First-principles data

Hf2RuRh (space group P4/mmm), (110) surface, 9.1 Å film by GGA-PBEsol -> DOS near E_F (about ±0.2 eV) 0.486 states/eV per atom